DFT results

[HSE06 on r2SCAN geometries] InGaZnO4 (amorphous, low density, 5.53 g/cm³), O atom (bonded to 1 In, 1 Ga and 2 Zn; 3.35 Å from the defect) at an O vacancy holding one H (charge +1; as H on metal; the missing O was bonded to 2 In and 1 Zn; nearest metals In at 1.9 Å, In at 2.0 Å, In at 3.2 Å, Zn at 3.4 Å and In at 3.4 Å) (remark: such values missed their lab check; a learned potential made the glass; includes a lasting rearrangement of the glass; the sign means little, as η is near 1): quadrupole coupling C_Q of ¹⁷O = -2.78 MHz